| compound | symmetry | theory | remark | mean Fermi velocity ⟨vF⟩ [10⁵ m/s] |
|---|---|---|---|---|
| Ge2MgSc | P4/mmm, no. 123 | HISS | doubtful | 8.367 |